First-principles data

Crystal  Case  Method  Remark  C_Q(⁶⁷Zn) [MHz]
amorphous In-Zn oxide (In:Zn = 1:2)  Zn atom (bonded to 4 O; 3.22 Å from the defect) (the lower in coupling of 2 such) at an O vacancy (charge 0; the missing O was bonded to 2 In and 2 Zn; nearest metals In at 1.7 Å, Zn at 2.1 Å, Zn at 2.4 Å, In at 2.6 Å and Zn at 3.2 Å)  LAK on r²SCAN geometries  such values missed their lab check; a learned potential made the glass; it may ionize in a larger cell; the sign means little, as η is near 1  -19.1